Computed values

crystal, symmetry, method, result
TiNbP, Pnma, DFT-r2SCAN, states at the Fermi level per eV per atom of its element (Ti 3d) 0.77; states at the Fermi level per eV per atom of its element (Nb 4d) 0.46; states at the Fermi level per eV per atom of its element (P 3p) 0.075
monoclinic Ba6Au3P, "P2_1/c, monoclinic", DFT-r2SCAN, states at the Fermi level per eV per atom of its element (Ba 5d) 0.66; states at the Fermi level per eV per atom of its element (Au 5d) 0.023; states at the Fermi level per eV per atom of its element (P 3p) 0.27
orthorhombic TlCoPaSe3, "Cmcm, orthorhombic", r²SCAN+rVV10, states at the Fermi level per eV per atom of its element (Tl 6s) 0.003; states at the Fermi level per eV per atom of its element (Tl 6p) 0.032; states at the Fermi level per eV per atom of its element (Co 3d) 0.41; states at the Fermi level per eV per atom of its element (Pa 6d) 0.17; states at the Fermi level per eV per atom of its element (Pa 5f) 0.41; states at the Fermi level per eV per atom of its element (Se 4p) 0.039
orthorhombic Sc6RhIr5, "Cmmm, orthorhombic", DFT-r2SCAN, states at the Fermi level per eV per atom of its element (Sc 3d) 0.097; states at the Fermi level per eV per atom of its element (Rh 4d) 0.37; states at the Fermi level per eV per atom of its element (Ir 5d) 0.22